DFT results

r²SCAN+rVV10 with HSE06 band edges run on 2H-WS2 (P63/mmc), Zn on W's site, in the growth that favours it most, with chemical potentials relative to the elements of -1.95 eV for Zn and -2.74 eV for W (remark: a lower state may be missing; not checked against measurements) finished: defect formation energy ΔHD,q (q = -1, EF = EV) = 4.62 eV, defect formation energy ΔHD,q (q = -2, EF = EV) = 5.70 eV, E_form (EF at midgap) = 3.83 eV
r²SCAN with HSE06 band edges run on ZnInGaO4 (R3m), Se substituting for O (Se_O), Wyckoff site 3a, neighbours Ga: 1, Zn: 3, mean distance 1.98 Å, optimal growth conditions for this dopant, elemental-referenced chemical potentials 0 eV (Se) and -1.58 eV (O) (remark: an unsure finite-size correction; a lower state may be missing; not checked against measurements) finished: defect formation energy ΔHD,q (q = +6, EF = EV) = -3.77 eV